We ran r²SCAN+rVV10 on tetragonal At4 Cs2 Eu1 (#139) and found that its d$_{NN}$(Eu–At) is 3.20 Å and its d$_{NN}$(Cs–At) is 3.82 Å.
When rhombohedral H6 K2 O6 Sn1 (#148) is calculated with r2SCAN, the electron effective mass m* is 0.44 mₑ.
When HgScPuO6 (P-31c) is calculated with r²SCAN shifted to the HSE06 gap, the theoretical blueshift of the absorption onset from the bandgap is 0.35 eV, the photon energy hν at the 10 per micron onset of direct absorption is 3.05 eV, the 589 nm absorption coefficient due to k-conserving transitions is 0.00 per μm and the η$_{max}$ of an ideal 0.5 μm thick solar cell (direct transitions only) is 6.5 %.
We ran r2SCAN on rhombohedral Ga1 La2 Rh3 (#166) and found that its ħω_p is 3.69 eV, its root-mean-square Fermi velocity is 5.11 ×10⁵ m/s, its resistivity–mean free path product (ρλ) is 19.4 ×10⁻¹⁶ Ω m², its lowest free-carrier plasma energy is 3.50 eV, its highest plasma frequency ω$_p$ in any direction is 4.03 eV and its electrical resistivity times electron mean free path (ρ·λ) for transport along the best axis is 16.8 ×10⁻¹⁶ Ω m².